Simulation summary

According to DLPNO-CCSD(T)/CBS//B3LYP-D4 plus ωB97M-V/SMD solvation, the oxidation of the Si–Si bond in the silicon cluster model SiF3-SiH2SiH3 by HO2⁻ in aqueous solution (stepwise oxidation mechanism, 3 additional explicit waters, etchant concentration 1 mol/L) (remark: this method missed its lab check; no saddle was found, so a constrained structure stands in for it) has a Gibbs free energy difference ΔG at 25 °C of transition state 1 (Si-O formation accompanied by H transfer) with respect to the sum of the isolated reactants of 24.3 kJ/mol. At the PBEsol on rescaled r²SCAN geometries level, sulfur trapped by the nitrogen vacancy in TiAlN2 (space group I4_1/amd) (remark: not checked against measurements; the small cell strains the interstitial, raising its energy) shows a log10 of the vacancy concentration per host atom required to trap 50% of the S at 100 °C of -81.4, a log10 of the vacancy concentration per host atom required to trap 50% of the S at 400 °C of -45.0 and a log10 of the vacancy concentration per host atom required to trap 50% of the S at 800 °C of -28.1. At the HSE06 level, O interstitial close to the Si(111)/SiO2 interface (0.7 Å into Si from interface 1, 2 Si bonds at q = 0, 2 Si bonds at q = -2) (remark: one site in one model; shallow levels aren't counted) shows a stable defect charge state q from VBM to CBM of Si of 0.00 e. At the HISS level, a Si dangling bond (backed by two Si and one Ge) with added Cl near the interface of HfO2/SiO2 on Si0.5Ge0.5(001) strained to Si (distance into Si0.5Ge0.5 from interface 1: 0.6 Å (upper (001) face of Si0.5Ge0.5, SiO2 overlayer)) (remark: one site in one model; the site was built around H, so may be tight; a lower structure may be missing; not checked against measurements) shows a passivation reaction energy relative to Cl2 molecules, with the Fermi level at Si0.5Ge0.5 midgap (negative if exothermic) of -2.86 eV and a passivation energy E_pass (HCl in, 1/2 H2 out, negative = exothermic) at midgap Fermi level of Si0.5Ge0.5 of -1.84 eV. According to RPBE//rev-vdW-DF2, SiHI* → SiI* + H* on Si/Ti-terminated Ti5Si3(0001) (remark: the program warned about an electronic state) has a reaction barrier measured from the adsorbed reactant of 0.98 eV. According to PBEsol, adsorbed atomic H on the (111) surface of Al (space group Fm-3m) (unreconstructed, with the B step (close-packed, with a triangular microfacet), on the vicinal (332) surface with terraces 13.1 Å wide, one H per 8.5 Å of step, with H at the step, in an hcp hollow, bonded to 1 Al of the step's edge and 2 Al of the terrace) has a vertical distance above the unrelaxed step edge of 1.07 Å, a Δx from the unrelaxed step edge (+x towards the lower terrace) of -1.74 Å and a closest H-Al contact of 1.93 Å. According to r2SCAN, the In–H complex (In_Ga–H_i) in wurtzite GaN (space group P6_3mc) (net charge -1 e) has a N Bader charge (mean of 3 atoms, 2.1 Å from defect centre) of -1.61 e, a Ga Bader charge (mean of 2 atoms, 2.3 Å from defect centre) of 1.63 e, a Ga Bader charge (mean of 2 atoms, 2.8 Å from defect centre) of 1.61 e, a N Bader charge (mean of 3 atoms, 3.0 Å from defect centre) of -1.60 e, a Bader charge on a single N atom at 3.1 Å from the defect centre of -1.60 e and a Ga Bader charge (mean of 2 atoms, 3.4 Å from defect centre) of 1.62 e. At the r²SCAN on r²SCAN+rVV10 geometries level, a surface O atom (bonded to H and Si, and to Al of the adsorbate; 0.1 Å below the adsorbate-free surface's top heavy atom) beside the adsorbed product of the step O-AlMe2* + N2O → O-AlMe(OMe)* + N2 (earlier: AlMe3 monomer binds at O-H and loses Me as CH4) on low-cristobalite SiO2 (101) facet terminated by single silanols at 4.9/nm² (coverage 0.61 × 10¹⁴ cm⁻²) (remark: the product may have lower forms) shows a ground-state Bader charge of O of -1.52 e and a QTAIM charge of O in the presence of the core hole, including the hole's charge of -0.92 e. According to r2SCAN, Hf0.5Zr0.5O2 in the antipolar orthorhombic phase, space group Pbca (No. 61) (coherent with the (011) plane of the polar phase at +2% biaxial strain, in its own most stable orientation, one SQS supercell (Hf16Zr16O64)) (remark: not checked against measurements) has a ΔE vs. polar Pca21 film of 1.7 meV per formula unit. At the r²SCAN+rVV10 level, an N atom (in C11H24HfN3; bonded to H, 2 C and Hf) of reacted HfCp(NMe2)3 (turned into C11H24HfN3 (with H from the slab, on O)) on β-Si3N4(0001) with 6.0 OH and 6.0 NH per nm² (coverage 0.67 per nm²) (remark: the surface is metastable, as it has a lower form; other products may be lower) shows a d(N–H) of 1.02 Å, a d(N–C) of 1.48 Å, a d(N–Hf) of 2.40 Å and a height along the surface normal, measured from the adsorbate-free slab's topmost heavy atom of 2.0 Å. According to r²SCAN+rVV10, one He atom in amorphous SnO2 (at one cell's bottleneck, in a ring of 4 Sn and 4 O atoms, centred 1.56 Å from the nearest atom of the undisturbed glass, closest contacts He to O 1.96 Å and He to O 2.04 Å) (remark: not checked against measurements; a learned potential made the glass) has an E_a for permeation (highest transition state on the easiest route through the glass vs. the free gas) of 1.78 eV, a diffusion activation energy E_D (maximum along the most favourable pathway through the glass, measured from the most stable site) of 1.51 eV and a ΔZPE (permeation barrier) of 0.08 eV. At the optB88-vdW//rev-vdW-DF2 level, the decomposition of Al(CH3)2Cl* to Al(CH3)Cl* + CH3* on N(CH3)2-covered Al/Sc-terminated Al3Sc(111) at 4.3 N(CH3)2/nm² (surface cell area 1.16 nm²) (remark: the same calculation in rev-vdW-DF2 missed its lab check on clean surfaces' barriers; the surface itself rearranges; the layer rearranges into a higher form than its reference, and a lower one may exist; an adsorbed state may be short-lived; the saddle has no imaginary mode on a rigid slab) shows a reaction barrier measured from the adsorbed reactant of 2.29 eV.